Simulation summary

At the r²SCAN-L level, a substitutional Pt impurity at the Rh site (site 2 of 2) in triclinic RhSi3As2 (P1) (1 out of 6) shows a calculated energy of the lowest unoccupied state relative to the highest occupied state of 0.000 eV.
According to DFT (PBEsol), a substitutional Cd impurity at the In site (site 1 of 3) in monoclinic ordered In0.375Ga0.625As (Pm) (1 out of 6) has a calculated energy of the lowest unoccupied state relative to the highest occupied state of 0.000 eV.
At the HSE06 hybrid DFT level, a substitutional Sn impurity at the Ga site (site 2 of 2) in tetragonal AgAuGa2Se4 (I-4) (with 25% tin) shows a calculated energy of the lowest unoccupied state relative to the highest occupied state of 0.000 eV.
According to DFT-LDA, orthorhombic In3AlN2P2 (Amm2) has a calculated energy of the lowest unoccupied state relative to the highest occupied state of 0.000 eV.